DFT results

When bilayer MoSSe with the S–S interface (Se–Mo–S/S–Mo–Se) and AbA BcB stacking (+4% in-plane biaxial strain, sites labeled bottom to top, uppercase for anions and lowercase for cations) is calculated with r2SCAN+rVV10 (remark: not checked against measurements), the electron transfer from the lower layer to the upper is 2.50 ×10¹² cm⁻².